Q: What does RPBE//r2SCAN+rVV10 give for an inhibitor layer of pyrrole (bound by pyrrole → C4H4N* + ½ H2) on bare Cu(111) (1.48 nm² cell) (remark: r2SCAN+rVV10 missed its lab check on layers' densities and losses; the full layer is unfavourable at 200 °C and 100 Pa)?
A: The ΔE per molecule added, θ = 3.4 → 4 nm⁻² is 1.39 eV and the ΔE per molecule added, θ = 4 → 4.7 nm⁻² is 1.94 eV.

Task: estimate the HSE06-D3(BJ)//r2SCAN+rVV10 result for an inhibitor layer of acetic acid (bound by AcOH + OH* → C2H3O2* + H2O) on amorphous SiO$_2$ surface with an OH density of 4.1 nm⁻² (simulation cell cross-section 1.45 nm²) (remark: r2SCAN+rVV10 missed its lab check on layers' densities and losses; one patch of a glass that a learned potential made; the slab has a lower form).
Answer: ΔE per molecule added, θ = 0 → 0.7 nm⁻² -0.17 eV, ΔE per molecule added, θ = 0.7 → 1.4 nm⁻² 0.20 eV, ΔE per molecule added, θ = 1.4 → 2.1 nm⁻² 0.03 eV, ΔE per molecule added, θ = 2.1 → 2.8 nm⁻² 0.22 eV, ΔE per molecule added, θ = 2.8 → 3.4 nm⁻² 0.14 eV and ΔE per molecule added, θ = 3.4 → 4.1 nm⁻² 0.63 eV

Task: estimate the rev-vdW-DF2 result for an ordered monolayer of the phosphonic acid C11H23O3P (R-PO(OH)2 → RPO3H* + H*, R = undec-10-enyl, H* on a surface anion) on bare m-HfO$_2$($\bar{1}$11) surface (remark: not checked against measurements; a small difference, which magnifies errors; at one density or more, a proton has passed between the heads, so the equation gives their average form; at one density or more, protons moved, so the layer isn't quite the equation's product).
Answer: reaction energy per additional molecule as coverage goes from 2.29 to 4.58 nm⁻² (negative if favourable) -2.4 eV

Q: What does r2SCAN+rVV10 give for an inhibitor layer of pivalic acid (bound by tBuCOOH + OH* → C5H9O2* + H2O) on amorphous Al$_2$O$_3$ surface with an OH density of 7.2 nm⁻² (simulation cell cross-section 1.11 nm²) (remark: this method missed its lab check on layers' densities and losses; one patch of a glass that a learned potential made; the slab has a lower form)?
A: The ΔE per molecule added, θ = 0 → 0.9 nm⁻² is -1.00 eV, the ΔE per molecule added, θ = 0.9 → 1.8 nm⁻² is -0.68 eV, the ΔE per molecule added, θ = 1.8 → 2.7 nm⁻² is -0.46 eV, the ΔE per molecule added, θ = 2.7 → 3.6 nm⁻² is -0.17 eV and the ΔE per molecule added, θ = 3.6 → 4.5 nm⁻² is 2.08 eV.